First-principles data

- Zr6AlSn (P-6m2, hexagonal): r2SCAN elongation of the equilibrium crystal habit 1.02, particle flatness (Wulff model) 1, average surface energy γ_avg of the Wulff particle 1.67 J/m^2, energy of formation for a particle 5 nanometres in size -0.054 eV per atom, ECS sphericity 0.95
- Sr7CuIr16O48 (P31m, trigonal): r2SCAN heat of formation -1.30 eV per atom
- ScHfVSiO8 (I-4m2, tetragonal): r2SCAN compression modulus 204 GPa
- BaLaBiBeS5 (P212121, orthorhombic), Mg substitutional on La: r2SCAN+rVV10, against HSE06's band edges depth of the donor charge transition level from the CBM 2.08 eV, E_A − E_V for Mg 0.68 eV
- Be2SiC2 (P63cm, hexagonal): r2SCAN compression modulus 207 GPa
- KAl5Sb4Te2 (I-4m2, tetragonal): HSE06 computed minimum direct band gap 1.74 eV, computed fundamental gap including spin–orbit effects 1.54 eV
- ilmenite CdSnO3 (R-3): r2SCAN compression modulus 152 GPa [observed: CdSnO3 (phase not stated): bulk modulus = 185 GPa]
- PtReN2 (P-6m2): r2SCAN shear modulus of elasticity 171 GPa, elastic modulus 437 GPa
- Mg4Hf4Zr8N16H (I4mm): r2SCAN atomic volume 11.3 Å^3/atom
- AgAuScInO4 (R3m, rhombohedral): r2SCAN+rVV10 atomic volume 14.1 Å^3/atom
- VMoO5 (C2/m, monoclinic): r2SCAN+U heat of formation -2.13 eV per atom
- Gd3Co (Pnma), interstitial H: r2SCAN E_b of one added H atom 0.86 eV, V(host + one H atom) − V(host) 7.4 Å3, change in total magnetic moment of the cell on adding one H atom 0.48 μB
- HfZrFe4Si2 (P4/mmm, tetragonal), (101) surface plane, NSP calculation: PBEsol (remark: may be polar) specific surface energy 3.15 J/m^2
- Y4InN5 (R-3m, rhombohedral): r2SCAN mass density 6.31 g/cm^3, cohesive energy per atom 5.84 eV per atom
- OsSeS (P213, cubic): r2SCAN heat of formation -0.36 eV per atom
- SrPd(SO3)2 (P-1), (01-1) surface: r2SCAN+rVV10 specific surface energy 0.40 J/m^2